DFT results

gaseous LaI2, name: lanthanum diiodide by ωB97M-V//ωB97X-D3(BJ) => La 6s AO contribution to the ionized MO (vertical ionization) 46 %, La 5d AO contribution to the ionized MO (vertical ionization) 45 %, vacated-MO fraction outside the free atoms' occupied AO shells (vertical ionization) 8 %, rms radius of the orbital vacated by ionization without geometry relaxation 2.1 Å